Formula; Space group; Method; Remark; Result
carbon tetrabromide (CBr4); C2/c; rVV10; -; computed smallest direct gap 2.414 eV
PdCu; Pnma; AM05; doubtful: it includes the strain energy of another functional's geometry; energy relative to the CsCl type structure 22.83 meV/atom